| compound | symmetry | case | method | remark | result |
|---|---|---|---|---|---|
| Sn2ZrTiO6 | Pmm2 | - | r2SCAN | doubtful | hole eff. mass (directional harmonic avg.) 0.555 m_e |
| AlGaO3 | R-3 | ε_biax = +3% in the (0001) plane, all other strains zero | PBEsol | - | hole eff. mass (directional harmonic avg.) 1.549 m_e; half-trace of the in-plane stress tensor (compression negative) 15.43 GPa |